Calculated properties

Crystal, Space group, Case, Theory, Remark, Result, experiment
cubic CCo6CrSc, F-43m, -, PBE, -, volume 10.9 A^3/atom, -
rhombohedral ClLuO, R-3m, -, HSE06, -, theoretical minimum direct band gap 6.36 eV, -
trigonal Br3Eu2MgP, P-3m1, -, r2SCAN+rVV10, -, volume 30.2 A^3/atom, -
orthorhombic KOH·4H2O, Amm2, spin-unpolarized, r2SCAN+rVV10, -, ΔEf -1.16 eV per atom, -
rhombohedral Ba3Ho4O9, R32, -, HSE06, 4f levels left out, theoretical minimum direct band gap 4.81 eV, -
BaP2O6, Pc, -, r2SCAN, -, density ρ 3.62 g/cm³; cohesive energy (E_coh) 5.58 eV per atom, BaP2O6 (amorphous): density = 3.66 g/cm³ (melt-quenched glass)
trigonal CoMnSi, P-3m1, -, r2SCAN+rVV10, -, ΔEf -0.40 eV per atom, -
rhombohedral InLu3O6, R3, -, r2SCAN+U, -, ΔEf -3.40 eV per atom, -
tetragonal Al2FeO4, I4_1/amd, -, r2SCAN, -, highest magnetic moment on any atom 3.24 Bohr magnetons; saturation magnetisation μ_0M_s 0.00 T; energetic preference for ferromagnetism over the lowest-lying alternative ordering -24.6 meV per magnetic atom, -
β-AlNi, -, -, PBE, -, ΔEf -0.65 eV per atom, formation enthalpy = -121 kJ/mol
NiAs-type MnO, -, -, a study of an altermagnet's splitting in HSE06 (with r2SCAN+U's k-mesh correction), from a coarse k-mesh, mean altermagnetic spin-splitting energy calculated with the HSE06 hybrid functional 0.103 eV, -
tetragonal O2Tb2Te, I4/mmm, -, PBE, 4f moments left out, total magnetic moment per atom 0.00 μB per atom, -
LuScCl3, C2/m, -, HSEsol, -, theoretical minimum direct band gap 1.46 eV; density ρ 4.42 g/cm³; energy relative to competing phases -14 meV atom⁻¹, -
tetragonal Ca2GeN4Si, I-4, -, r2SCANh, -, ΔEf -1.12 eV per atom, -
orthorhombic NbS, Pnma, -, PBE, -, density ρ 6.51 g/cm³; energy relative to competing phases 51 meV atom⁻¹; cohesive energy (E_coh) 5.99 eV per atom; total DOS at the Fermi energy 0.64 per eV per atom, -
NbRe, Fd-3m, -, r2SCAN, -, density ρ 14.42 g/cm³; energy relative to competing phases -46 meV atom⁻¹; cohesive energy (E_coh) 7.21 eV per atom; total DOS at the Fermi energy 0.52 per eV per atom, "Nb0.5Re0.5 (alloy, σ, P42/mnm): density = 14.4 g/cm³"